Computed values

compound; symmetry; case; theory; remark; result
KNbO3; P4mm; Se substituting for O (next to 2 Nb), 1 in 24; CAM-B3LYP; -; "theoretical largest spacing between adjacent energy levels near the Fermi level 4.533 eV; theoretical energy separation between the highest filled and lowest empty states 4.533 eV"
MnPdTe2; R3m; freestanding sheet, 1-layer; rVV10; -; "density of electronic states g(E) within roughly 0.2 eV on either side of the Fermi level 0.554 states/eV per atom; spin polarisation near the Fermi level 49.33 %; highest spin magnetic moment among all atomic sites 3.686 μB"
Sr4SbP2; I-42d; neutral Va_{P} center, vs. pure elements, 28 atoms/cell; HSE; doubtful: it includes the strain energy of another functional's geometry; ΔE_f -0.59 eV
RuCoCu2; P4/mmm; (110)-oriented surface, 8.8 Å thin film; HSE; doubtful; work function 4.38 eV
Y2Sc2In3N7; R3m; neutral Va_{In} center (site 1 of 3), vs. pure elements, 42 atoms/cell; HSE; doubtful: it includes the strain energy of another functional's geometry; ΔE_f 6.61 eV
Y3RuO6; R-3; -; GGA-PBEsol; -; highest spin magnetic moment among all atomic sites 1.154 μB
Cs2HgSnTe4; I-42m; -; HSE; -; theoretical bandgap energy 1.52 eV
Sc4PdCu2Ga; R-3m; neutral Ga_{Sc} center (8-fold site), vs. pure elements, 32 atoms/cell; r²SCAN; -; ΔE_f 0.85 eV
La3Cu2Sn2; Immm; (100) surface, 8.8 Å film; DFT-LDA; -; "density of electronic states g(E) within roughly 0.2 eV on either side of the Fermi level 1.056 states/eV per atom; highest spin magnetic moment among all atomic sites 0.000 μB"
Ba5As2; P-1; neutral Va_{Ba} center (3-fold site), in the arsenic-rich limit, using a cell of 28 atoms; HSE; doubtful: it includes the strain energy of another functional's geometry; ΔE_f -0.32 eV
TiIrCuAl; F-43m; (110) surface, 8.5 Å film; r²SCAN; -; "mean NN distance 2.551 Å; extent of the slab's atomic coordinates along the surface normal 6.508 Å; minimum nearest-neighbour distance 2.478 Å"
Cs3Ag2I; C2/c; -; SevenNet-l3i5 (machine-learned potential); -; heat of formation -0.48 eV per atom
Zr3CoGe2; Pnma; -; OFR2; doubtful: it includes the strain energy of another functional's geometry; heat of formation -0.75 eV per atom
TaWMoSi6; I4mm; -; GGA-PBEsol; -; wavenumber of the lowest-lying optical phonon at the Brillouin zone centre (negative if imaginary) 117.2 1/cm
Mg2HfGa5; I4/mmm; (100) surface, 8.0 Å film; PET-OMAD-S (machine-learned potential); -; surface energy σ 0.92 J m-2
ZrTi2Nb2N5; I4mm; -; GGA-PBEsol; without LO-TO splitting; highest phonon wavenumber at q = 0 (without LO–TO splitting) 600 1/cm
Ba4Mg4Si3Ge; Pm; -; MACE-MPA-0 (machine-learned potential); -; V/N 28.3 A^3/atom
MoPt2-type WPt2; -; Ca_{Pt} center, 10% Ca substitution; r²SCAN; -; density of electronic states g(E) within roughly 0.4 eV on either side of the Fermi level 0.610 states/eV per atom
Fe4IrAl5; P4/mmm; -; MACE-MPA-0 (machine-learned potential); -; "modulus of rigidity (Hill average) 100.2 GPa; aggregate Young's modulus Y (VRH) 246.7 GPa; c11 234.8 GPa; c12 108.2 GPa; c13 110.7 GPa; c33 249.0 GPa"
LaSnBi2; C2/m; -; DFT-LDA; -; density of electronic states g(E) within roughly 0.4 eV on either side of the Fermi level 0.579 states/eV per atom
Cu6Zn6In; C2/m; neutral Zn vacancy (site 3 of 3), 26-atom cell; MS-B86bl; -; density of electronic states g(E) within roughly 0.4 eV on either side of the Fermi level 0.269 states/eV per atom
Ca2FeN2; C2/m; -; HSE; not the ground state; net spin moment 0.60 μB/atom
Hf3VAl2C2; P3m1; neutral Al vacancy (next to 6 Al and 6 Hf), 32-atom cell; HSE12s; -; "density of electronic states g(E) within roughly 0.4 eV on either side of the Fermi level 0.318 states/eV per atom; spin polarisation near the Fermi level -12.17 %; highest spin magnetic moment among all atomic sites 1.470 μB"
TaWMo3S10; Cm; -; rVV10; -; density of electronic states g(E) within roughly 0.4 eV on either side of the Fermi level 0.256 states/eV per atom
IrSF; P3m1; freestanding sheet, 1-layer; rev-vdW-DF2; doubtful; ionization potential 5.86 eV
PtBi2Se; R-3m; neutral Va_{Bi} center, 28-atom simulation cell; r²SCAN; -; "mean outward relaxation of the nearest neighbours around the defect 0.039 Å; largest displacement of a host atom 0.079 Å"
Sc4GaC2Bi; P-6m2; (11-20)-oriented surface, 8.4 Å thin film; r²SCAN; -; density of electronic states g(E) within roughly 0.2 eV on either side of the Fermi level 0.324 states/eV per atom
Li4IrO4; I4/m; -; r2SCAN+D3(BJ)-ATM; not the ground state; V/N 10.2 A^3/atom
RhCoNi2Ag2; P1; -; HSE; -; "density of electronic states g(E) within roughly 0.4 eV on either side of the Fermi level 0.360 states/eV per atom; spin polarisation near the Fermi level -29.12 %; highest spin magnetic moment among all atomic sites 2.303 μB"
LaB7C; P-6m2; -; r²SCAN; -; "ρ 2.845 g/cc; mean NN distance 1.747 Å; unit-cell parameter a 5.715 Å; cell parameter along the c axis 4.675 Å; average nearest-neighbor distance around C (CN = 3) 1.526 Å; average nearest-neighbor distance around B (CN = 3) 1.671 Å"
Hf2RuRh; Fm-3m; (110) surface, 9.1 Å film; BEEF-vdW; -; work function 4.40 eV
Hf5NbN6; P-6m2; C_{N} center (site 3 of 3), site fraction 1/24; HSEsol; -; density of electronic states g(E) within roughly 0.4 eV on either side of the Fermi level 0.212 states/eV per atom